DFT results

1. TaPtGe (space group P4/nmm), at 2 GPa: PET-MAD-S 1.6 (machine-learned potential) volume 16.6 Å³/atom
2. BaSrO$_2$ (space group R$\bar{3}$m), shear strain of +0.75% between the [0001] and [11$\bar{2}$0] directions: HSE06@PBE calculated smallest direct gap 3.992 eV
3. KLaSn$_2$O$_6$ (space group I$\bar{4}$2m): r²SCAN calculated smallest direct gap 2.421 eV
4. CoCu (space group P3m1), biaxially strained by -1.5% in the (0001) plane: PBE net moment 0.79 μB/atom
5. KYCuO$_3$ (space group Imm2): LDA (remark: doubtful: it includes the strain energy of another functional's geometry) energy of formation -2.23 eV/atom
6. AlSn (space group P6$_3$/mmc), constrained to the GaSn lattice: r²SCAN density of states within about 0.2 eV of the Fermi level 0.443 states/eV per atom, mean Fermi velocity 10.82 10⁵ m/s
7. Al$_2$B$_3$N$_4$P (space group Imm2), shear strain of +2.25% between the [001] and [100] directions: PBE lowest optical phonon at the zone centre (negative if imaginary) 209.2 cm⁻¹
8. Sn$_2$GeC (space group P$\bar{4}$m2), pressure: 2 GPa: PBE lattice constant a 3.927 Å, lattice constant c 5.700 Å, density 6.085 g/cm³, mean distance to the nearest neighbour 2.362 Å, shortest distance from Ge to its first shell of neighbours 2.578 Å, longest distance from Ge to its first shell of neighbours 2.578 Å